DFT results

Within harmonic transition-state theory on RPBE//rev-vdW-DF2, N2H4* + CH3O* -> CH3OH* + NH2NH* on Hf/N-terminated HfN (100) (remark: a lower minimum lies just before the saddle) is found to have a log10(kf/s⁻¹) at 200 °C, per site at unit coverages of 4.7, a log10(kf/s⁻¹) at 300 °C, per site at unit coverages of 6.0 and a log10(kf/s⁻¹) at 400 °C, per site at unit coverages of 7.0.